Computed values

We ran LDA on Pd6NiBi (P4/mmm) (+1% uniaxial strain along [001]) and found that its net magnetic moment μ is 0.12 Bohr magnetons per atom.
We ran WC on VAu3 (Pm-3m) (spins tetrahedral) and found that its net magnetic moment μ is 0.00 Bohr magnetons per atom.
We ran PBEsol on Cd4CuO5 (I4/m) and found that its net magnetic moment μ is 0.11 Bohr magnetons per atom.
We ran PBEsol+SOC on Sc5CoGa4 (P4/mmm) (-3% biaxial strain in the (001) plane, other dimensions held) and found that its net magnetic moment μ is 0.05 Bohr magnetons per atom.
We ran PBEsol on Eu2Rh2Al8SiGe3 (I4mm) (at 16 GPa) and found that its net magnetic moment μ is 0.86 Bohr magnetons per atom.
When Ce2SeH4 (R-3m) is calculated with PBEsol, the net magnetic moment μ is 0.28 Bohr magnetons per atom.
We ran SOGGA11 on VGeO4 (Cmmm) and found that its net magnetic moment μ is 0.15 Bohr magnetons per atom.
When Mn2TaS4 (C2/m) is calculated with PBEsol, the net magnetic moment μ is 0.69 Bohr magnetons per atom.
We ran PBEsol on FeCo3Pt2Ni2 (P-4m2) (at 4 GPa) and found that its net magnetic moment μ is 1.27 Bohr magnetons per atom.
When MnPb4 (Fmmm) (on the lattice of MnSn4) is calculated with PBEsol, the net magnetic moment μ is 0.00 Bohr magnetons per atom.
When MnIrO4 (Pmc21) is calculated with r2SCAN+D3(BJ) (remark: doubtful), the net magnetic moment μ is 0.34 Bohr magnetons per atom.
When PuCu2Si2 (I4/mmm) is calculated with r2SCAN+SOC, the net magnetic moment μ is 0.00 Bohr magnetons per atom.
We ran r2SCAN-L on FeHgO (C2/m) (spins alternating (010) planes) and found that its net magnetic moment μ is 0.00 Bohr magnetons per atom.
When TaMnSe5 (P21/m) (+1.5% uniaxial strain along [010]) is calculated with LDA (remark: not the ground state), the net magnetic moment μ is 0.52 Bohr magnetons per atom.
When Pt4NiAg (P4/mmm) (spins alternating (110) planes) is calculated with BEEF-vdW, the net magnetic moment μ is 0.00 Bohr magnetons per atom.
We ran CAM-B3LYP on Cs2NaMnH6 (P-3m1) (spins parallel) and found that its net magnetic moment μ is 0.20 Bohr magnetons per atom.
We ran r2SCAN on Fe4PtNi (Cmmm) (+1.6% biaxial strain in the (001) plane, other dimensions held) and found that its net magnetic moment μ is 2.08 Bohr magnetons per atom.
When CdGd3O (R-3m) is calculated with HSE06, the net magnetic moment μ is 0.00 Bohr magnetons per atom.
When Mn4Ru8SbAs3 (Pm-3m) is calculated with AM05, the net magnetic moment μ is 0.99 Bohr magnetons per atom.
When CrPt (Pmma) (-3% biaxial strain in the (001) plane, other dimensions held) is calculated with r2SCAN, the net magnetic moment μ is 0.00 Bohr magnetons per atom.
When FePdSe4 (C2/m) (spins 120° spiral) is calculated with HSE06, the net magnetic moment μ is 0.00 Bohr magnetons per atom.
When Co7CuNi2 (P3m1) is calculated with r2SCAN, the net magnetic moment μ is 1.39 Bohr magnetons per atom.
When V6Pt7 (R-3m) is calculated with OFR2 (remark: doubtful), the net magnetic moment μ is 0.27 Bohr magnetons per atom.
We ran PBEsol on KMnCl3 (Pm-3m) (at 2 GPa) and found that its net magnetic moment μ is 0.00 Bohr magnetons per atom.